- SrMg2ScAu4 in #166, neutral strontium vacancy defect (VSr), 32-atom cell: r2SCAN average outward breathing displacement of the defect's nearest neighbours -0.015 Å, max. displacement of host atoms 0.056 Å
- LaZnIn in #157: r2SCAN+D3(BJ)-ATM mean density of states in a window of roughly ±0.4 eV centred on EF 0.615 states/eV per atom